* the gas-phase dissociative ionization e⁻ + SeMe(SH) → Se(SH)⁺ + CH3 + 2 e⁻: ωB97M-V//ωB97X-D3(BJ) (remark: not checked against measurements; a ground state's spin is unsure) 0 K thermochemical threshold energy 11.46 eV
* reaction TiCl(NH₂)(g) + e⁻ → Ti(NH₂)⁻(g) + Cl(g): ωB97M-V//ωB97X-D3(BJ) (remark: not checked against measurements) 0 K thermochemical threshold energy 4.36 eV
* reaction SbH₂Cl(g) + e⁻ → SbH₂⁻(g) + Cl(g): PBE0-D3(BJ)//ωB97X-D3(BJ) (remark: not checked against measurements) 0 K thermochemical threshold energy 1.91 eV
* the reaction I2* → 2 I* on Si-terminated PtSi(011) (axes b < a < c): RPBE//rev-vdW-DF2 (remark: no saddle, as the path falls straight to the products; a reactant or product has no intact minimum) apparent activation energy along the proposed path, relative to the reactant in the gas phase -1.65 eV
* gaseous Et2O, name: diethyl ether: ωB97M-V without VV10//ωB97X-D3(BJ) molecular dipole moment 1.10 D, rotationally averaged electronic polarisability in the static limit 8.86 Å³
* bare alpha-Al₂O₃ (0001), Si atom (in CH3Cl2Si; bonded to C and 2 Cl, and to O of the surface) of reacted SiMeCl3 (split into CH3Cl2Si (on Al and O) and Cl (on Al)), coverage 0.73 × 10¹⁴ cm⁻²: HSE06 ΔSCF on r²SCAN+rVV10 geometries (remark: its lab check passed, but had no case like this; other products may be lower) Si 2p3/2 core-level binding energy (CLBE, from the surface's pre-adsorption vacuum level, aligned to one measured peak) 108.10 eV
* monoclinic (P21/c) ZrO2 with Pb on 3.12% of the cation sites and compensating vacancies on 1.56% of the O sites, stress-free, one quasi-random Zr31PbO63 cell: PBEsol (remark: not checked against measurements) shortest lattice parameter of the pseudocubic cell 5.121 Å, pseudocubic lattice parameter b_pc, with a_pc ≤ b_pc ≤ c_pc 5.233 Å, largest of the three pseudocubic cell lengths 5.293 Å
* gas-phase dissociative ionization e⁻ + InMe2(NCO) → InMe2 + NCO⁺ + 2 e⁻: CCSD(T)//ωB97X-D3(BJ) (remark: not checked against measurements) 0 K thermochemical threshold energy 15.92 eV
* gas-phase reaction TiFCl3 → TiCl3 + F: ωB97M-V//PBE0-D3(BJ) bond dissociation enthalpy at 298 K 510.4 kJ mol⁻¹, Δ_rG (298 K, 1 bar) 469 kJ mol⁻¹, Δ_rG (500 K, 1 bar) 441 kJ mol⁻¹, Δ_rG (700 K, 1 bar) 413 kJ mol⁻¹
* SiI₄ adsorbed on the Si-terminated (112) surface of tetragonal MoSi₂ precovered with Si at 7.3 nm⁻², 1.24 nm² of surface per periodic cell: RPBE//rev-vdW-DF2 (remark: the same calculation in rev-vdW-DF2 missed its lab check on clean surfaces; an adsorbate has partly split; an adsorbed state may be short-lived; the search may have missed a lower arrangement of the layer; it binds differently on the clean surface) adsorption energy difference from the bare surface (positive if weaker) 1.13 eV
* monoclinic zirconium(IV) oxide [No. 14], Ca_Zr–Hᵢ complex, charge -1, C1 symmetry, local vibrational mode: the highest of 2, mainly a stretch of O-H: r2SCAN (remark: rough, as the stretch pulls hard on its neighbours) vibrational frequency in the harmonic approximation 3216 cm-1, harmonic vibrational frequency of the deuterated defect (H → D) 2345 cm-1, harmonic vibrational frequency with ¹⁸O substituted for ¹⁶O at an O site 0.99 Å from the defect H atom 3205 cm-1
* reaction CHCHCHC* + O* → CCHCHC* + OH* on the Ru(101̄1) surface: r²SCAN+rVV10//rev-vdW-DF2 (remark: not checked against measurements) reaction energy at infinite separation of the adsorbed species 0.08 eV
* F-terminated m-HfO₂(1̄11) (18.3 F nm⁻²), surface Hf atom (bonded to 4 F and 4 O; 2.3 Å below the adsorbate-free surface's top heavy atom) beside intact adsorbed MoO2Cl2, coverage 0.76 × 10¹⁴ cm⁻²: r²SCAN ΔSCF on r²SCAN+rVV10 geometries (remark: its lab check passed, but had no case like this; the surface is metastable, as it has a lower form; a bond of the surface opens; less sure for a transition metal in a compound) ΔBE(Hf 4f7/2) vs. the substrate peak 1.10 eV, initial-state contribution to the Hf 4f7/2 core-level shift relative to the substrate peak 0.88 eV, final-state contribution to the Hf 4f7/2 core-level shift relative to the substrate peak 0.22 eV
* trigonal Li-Sn compound Li₁₃Sn₅ [No. 164], geometry optimized at the r²SCAN level: r²SCAN + Boltzmann transport with a constant mean free path (remark: this method missed its lab check; so anisotropic that a polycrystal's value can lie far from the mean) initial slope dρ_H/dB of the ordinary Hall resistivity for B ∥ a at 295 K (negative if electron-like) 4.92 ×10⁻¹⁰ m³/C, ordinary Hall coefficient R_0 in the low-field limit (T = 295 K, H ∥ c, negative for electrons) 2.51 ×10⁻¹⁰ m³/C, ordinary ⟨R_H⟩ (295 K, B → 0, orientation average) 4.12 ×10⁻¹⁰ m³/C
* N substituting for one Si atom at a depth of 1.6 Å in Ni/Si-terminated NiSi(010), N relaxes to an off-site position, axes chosen so that b < a < c: rev-vdW-DF2 (remark: metastable, as a structure with a displaced host atom lies lower) vertical offset of N above the highest atoms of the clean substrate 0.22 Å, shift of N from its lattice site 2.21 Å, nearest-neighbor N–Si distance 1.76 Å, nearest-neighbor N–Ni distance 1.97 Å, Bader effective charge of N -1.76 e, maximum relaxation distance of any host atom 0.67 Å
* Ti₃AlC(001)/m-HfO₂(001)/Ti₃AlC(001) MIM structure, model's 2 Ti atoms bonded to three Al, one C and one O in the electrode in a stack: PBEsol on r²SCAN geometries (remark: atoms' shifts narrowly missed their lab check; one small model of the interface; the stack's own moments are left out) mean ΔE_B(Ti 2p) (initial state, relative to the electrode-interior mean) 0.55 eV, minimum Ti 2p initial-state CLS with respect to the average line position in the electrode interior 0.52 eV, maximum initial-state ΔE_B(Ti 2p) relative to the mean E_B inside the electrode 0.57 eV
* H_i defect in amorphous In-Ga-Zn oxide, cation ratio In:Ga:Zn = 4:1:1, 174-atom model no. 6: r²SCAN + transition-state theory (remark: a learned potential made the glass; the activation energy is too high, to judge by measurements) E_a from an Arrhenius fit of the defect diffusivity over 100–400 °C, charge state +1 1.37 eV, common logarithm of the pre-exponential diffusion constant D₀ in cm² s⁻¹, charge state +1, 100 to 400 °C -0.6
* [Ga(C₂H₃N₃)(OH)(H₂O)₄]²⁺ complex in water, octahedral, singlet, ligand bound by 1 ring N, protonated at ring N; ligand, in any protonation state: 1,2,3-triazole: ωB97M-V/SMD//B3LYP-D4 with no outer waters Wiberg bond index (WBI) for Ga–N(ligand ring) 0.43, Wiberg bond order of the Ga–hydroxide bond 0.68, lowest Wiberg index between gallium and an aqua ligand 0.35, max Wiberg BO for Ga–aqua bonds 0.36
* gas-phase dissociation MoO2(OiPr)⁺ → MoO2 + OiPr⁺ (rearranged): ωB97M-V//ωB97X-D3(BJ) (remark: not checked against measurements) E_diss at 0 K 1.56 eV
* lone F ad-atom directly on TiN(100), with no layer in between: transition-state theory on rev-vdW-DF2 with r²SCAN+rVV10's prefactor (remark: the same calculation in r2SCAN+rVV10 missed its lab check on barriers) single-path hopping rate in the most favourable direction at 25 °C 0.023 s⁻¹, single-path hopping rate in the most favourable direction at 100 °C 17 s⁻¹, single-path hopping rate in the most favourable direction at 250 °C 30000 s⁻¹, single-path hopping rate in the most favourable direction at 400 °C 1.9e+06 s⁻¹
* monoclinic (P21/c) Hf0.5Zr0.5O2 with Ba on 6.25% of the cation sites and compensating vacancies on 3.12% of the O sites, stress-free, one quasi-random Hf15Zr15Ba2O62 cell: r²SCAN+rVV10 crystallographic density 7.866 g/cm3, effective IR-active phonon frequency 333 cm-1
* electron-induced dipolar dissociation (DD) of an isolated Si(NH₃) molecule into [NH₃]⁺ and Si⁻: B2GP-PLYP-D3(BJ)//ωB97X-D3(BJ) (remark: not checked against measurements) 0 K thermochemical threshold energy 9.71 eV
* orthorhombic La₂CuGe₆ (lanthanum copper germanide) [No. 38], DFT-r2SCAN optimised structure, b_0 < a_0 < c_0: HSE06 areal ballistic conductance for transport normal to the (001) plane 0.180 ×10¹⁵ S/m², areal ballistic conductance for transport normal to the (100) plane 0.318 ×10¹⁵ S/m², areal ballistic conductance for transport normal to the (010) plane 0.343 ×10¹⁵ S/m², areal ballistic conductance for transport normal to the (110) plane 0.311 ×10¹⁵ S/m², areal ballistic conductance for transport normal to the (101) plane 0.315 ×10¹⁵ S/m², areal ballistic conductance for transport normal to the (011) plane 0.340 ×10¹⁵ S/m²
* α-cristobalite SiO₂(101) with 4.9 Q³ silanols/nm², N atom (in C9H16HfN2; bonded to 2 C and Hf) of the adsorbed product of the step O-Hf(C5H5)(NMe2)2* + H → O-Hf(C5H5)(NMe2)(NMeCH2)* + H2 (earlier: HfCp(NMe2)3 binds at O-H and loses NMe2 as HNMe2), coverage 0.61 × 10¹⁴ cm⁻²: r²SCAN ΔSCF on r²SCAN+rVV10 geometries (remark: its lab check passed, but had no case like this; the product may have lower forms) N 1s core-level binding energy (CLBE, from the surface's pre-adsorption vacuum level, aligned to one measured peak) 403.97 eV
* gas-phase reaction SbMe3 + HF → SbMe2F + CH4: transition-state theory on ωB97M-V//PBE0-D3(BJ) (remark: not checked against measurements; the barrier from the reactants' complex may be much higher) log10 k_eff (s⁻¹) per molecule at 100 Pa co-reactant pressure and 200 °C -10.7, log10 k_eff (s⁻¹) per molecule at 100 Pa co-reactant pressure and 300 °C -8.2, log10 k_eff (s⁻¹) per molecule at 100 Pa co-reactant pressure and 400 °C -6.5
* amorphous In-Zn-O with In:Zn = 2:1, O atom (bonded to 3 Zn; to 1 In and 3 Zn without the defect; 1.92 Å from the defect) at interstitial H (charge -1; as a hydroxyl; nearest metals Zn at 2.2 Å, In at 2.6 Å, Zn at 2.9 Å, In at 3.1 Å and In at 3.1 Å): r2SCAN (remark: such values missed their lab check; a learned potential made the glass; the structure isn't a minimum in HSE06; it may ionize in a larger cell; metals trap two of the electrons, and in HSE06 such forms are almost never as stable as charge +1; includes a lasting rearrangement of the glass) ¹⁷O NMR quadrupolar coupling parameter C_Q 3.38 MHz, asymmetry parameter η of the electric field gradient tensor 0.38
* gaseous Ga(NMe2)⁺, doublet, cation of: (dimethylamido)gallium: ωB97X-D3(BJ) net atomic charge of gallium in the Hirshfeld scheme 0.61 e, q_Hirshfeld(NMe2) 0.39 e, Hirshfeld spin on Ga 0.03, dimethylamido ligand spin population from Hirshfeld analysis 0.97
* the reaction CCHCHCHCC* → CCHCHCHC* + C* on Al/Sc-terminated Al3Sc(111): harmonic transition-state theory on optB88-vdW//rev-vdW-DF2 (remark: the same calculation in rev-vdW-DF2 missed its lab check on barriers) 200 °C forward rate constant, log10(k/s⁻¹) 6.8, 300 °C forward rate constant, log10(k/s⁻¹) 7.8, 400 °C forward rate constant, log10(k/s⁻¹) 8.5
* self-trapped holes (a peroxide at charge +2) in amorphous In-Ga-Zn oxide (In:Ga:Zn = 1:4:1), on atoms within a few Å of an O site at the top of the valence band, originally bonded to Ga at 1.82 Å, Ga at 1.91 Å, In at 2.10 Å: HSE06 (relaxed in HSE06) (remark: a learned potential made the glass; not checked against measurements, and a related check on crystals missed; one site in one model) (+/0) defect level below the bottom of the conduction band 2.45 eV, (+/0) defect level above the top of the valence band 0.62 eV
* bare Mo(110), reaction Mo(NMe2)4 → C8H23MoN4* + H* (by C-H scission; Mo(NMe2)4 = tetrakis(dimethylamido)molybdenum) at a full inhibitor layer of bis(dimethylamino)dimethylsilane (bound by SiMe2(NMe2)2 → SiC6H17N2* + ½ H2; 2.0 per nm²), 1.54 nm² cell, gas at 10 Pa: transition-state theory on optB88-vdW//r²SCAN+rVV10 (remark: not checked against measurements; its electronic state is in doubt; the inhibitors move aside, over an unknown barrier; with estimated vibrations) Arrhenius activation energy of the surface reaction starting from the adsorbed state at 250 °C 1.47 eV, log10 of the first-order rate constant for reaction of the adsorbed species, in s⁻¹, at 250 °C -4.8
* a (101) superlattice of rutile TiO2 and SiO2, 1 and 1 cation planes in turn, stress-free, space group P21, the ideal rutile cell's axes: PBEsol (remark: not checked against measurements) cell parameter a 4.330 Å, b lattice parameter 4.386 Å, unit-cell edge length c 2.861 Å, volume per f.u. 27.17 Å³, maximum lattice angle deviation from 90° 0.8 degrees
* (101̄0)-oriented AlN whose outermost Al atoms each carry one OH and whose outermost N atoms each carry one H, Cl atom (no bond to the surface; accepting an H bond from N, accepting 2 H bonds from O) of reacted SiCl4 (split into Cl3Si (on O) and Cl (with no bond to the surface)), coverage 1.08 × 10¹⁴ cm⁻²: HSE06 ΔSCF on r²SCAN+rVV10 geometries (remark: not checked against measurements; the surface is metastable, as it has a lower form; other products may be lower) Cl 2p3/2 binding energy minus that of Cl bonded to Si in gaseous SiCl₄ -4.51 eV